{"compound": "RuFeSc", "space_group": "Imma, orthorhombic", "method": "r²SCAN", "resistivity times mean free path along worst axis [×10⁻¹⁶ Ω m²]": 16.9, "spin polarisation of current [%]": -8}